formula; symmetry; system; functional; tensile surface stress averaged over directions [N/m]
rhombohedral Ca3Pd2; R-3; (10-10) surface, outermost layer Ca2Pd, subsurface Pd; r²SCAN; 0.4
C14 ScRu2; -; (10-11) surface, outermost layer a half layer of Ru, subsurface ScRu; r²SCAN; 3.7
rhombohedral Mg2Ni3Ga; R-3m; (10-11) surface, outermost layer a half layer of Ni, subsurface Mg; r²SCAN; 0.9
orthorhombic Fe5Ga; Cmmm; (001) surface, outermost layer a half layer of Fe, subsurface Fe2Ga; r²SCAN; 1.9
monoclinic Ta6S; -; (001) surface, outermost layer TaS, subsurface Ta; r²SCAN; 3.0
trigonal Ti3O; P312; (11-23) surface, outermost layer 3 Ti, subsurface 2 O; r²SCAN; 2.1
monoclinic BaGaN; C2/m; (11-2) surface, outermost layer Ga, subsurface Ba2N2; r²SCAN; 0.3
tetragonal TmPt2Si2; I4/mmm; (001) surface, outermost layer a half layer of Tm, subsurface Si; r²SCAN; 1.7
rhombohedral HgGa4As4Se; R3m; (11-20) surface, outermost layer HgGa4As4Se, subsurface HgGa4As4Se; r2SCAN+rVV10; 0.8
tetragonal UAsP; P4/nmm; (100) surface, outermost layer UAsP, subsurface UAsP; r²SCAN; 0.5
CrB-type ZrPt; -; (010) surface, outermost layer Zr, subsurface Pt; r²SCAN; 2.0
Sc5O2; C2/c; (510) surface, ending in O over 5 Sc; r²SCAN; 0.3
monoclinic InSbS4; P2/m; (011) surface, outermost layer a half layer of Sb, subsurface 2 S; r2SCAN+rVV10; -0.2
monoclinic Sb4(P2Se6)3; P21/c; (100) surface, outermost layer 2 Se, subsurface Se; r2SCAN+rVV10; 0.2
Gd3CI3; P21/m; (100) surface, ending in 2 I over Gd; r2SCAN+rVV10; 0.3
triclinic FeSnF6; P-1; (110) surface, outermost layer F, subsurface 2 F; r2SCAN+U; 0.2
Bi6ZrO12; R-3; (10-11) surface, ending in O over BiO; r²SCAN; -1.8
rhombohedral niobium disulphide (NbS2); R-3m; (01-18) surface, outermost layer S (out of NbS2), subsurface NbS (out of NbS2) and NbS2; r2SCAN+rVV10; -0.1
EuAuIn4; Cmcm; (112) surface, ending in In over Au; r²SCAN; 1.1
monoclinic Y5ZrN6; C2/m; (10-1) surface, outermost layer N, subsurface Y5ZrN4; r²SCAN; 2.6
rhombohedral tricalcium tungstate (Ca3WO6); R-3; (01-12) surface, outermost layer CaO2, subsurface Ca; r²SCAN; -0.4
tetragonal PrOs4B4; P42/n; (100) surface, outermost layer B, subsurface B and Os; r²SCAN; -0.1
L12 ZrPt3; Pm-3m; (110) surface, ending in half a plane of Pt over ZrPt; r²SCAN; 1.7
orthorhombic LaRh5Si2; Immm; (103) surface, outermost layer Si, subsurface 2 Rh; r²SCAN; 1.5
cubic LuNi4Au; F-43m; (110) surface, outermost layer a half layer of Ni, subsurface LuNi2Au; r²SCAN; 1.6
rhombohedral Ni3(O2)4; R-3; (01-12) surface, outermost layer a half layer of NiO2, subsurface O; r²SCAN; 0.4
FeAsS; P21/c; (100) surface, ending in S over Fe; r²SCAN; -0.9
hexagonal caesium graphite (CsC8); P6222; (0001) surface, outermost layer a half layer of Cs, subsurface 8 C; r²SCAN; 0.6
orthorhombic W2NiB2; Immm; (011) surface, outermost layer a half layer of Ni, subsurface WB; r²SCAN; 4.4
MgZnSeS; R3m; (11-20) surface, ending in MgZnSeS over MgZnSeS; r²SCAN; 0.1
orthorhombic ordered Hg0.5Zn0.5S; Pmc21; (010) surface, outermost layer HgS, subsurface Zn; r²SCAN; 0.2
orthorhombic TiNbSn; Cmcm; (021) surface, outermost layer Sn, subsurface Nb; r²SCAN; 1.4